Simulation summary

CO2* → CO* + O* on Ir(211) at a CO precoverage of 9.1 nm⁻², surface cell area 1.09 nm² by harmonic transition-state theory on RPBE//rev-vdW-DF2 (remark: the reactant is unbound in this method, so this means little) → log10(kf/s⁻¹) at 200 °C -8.9, log10(kf/s⁻¹) at 300 °C -5.5, log10(kf/s⁻¹) at 400 °C -3.1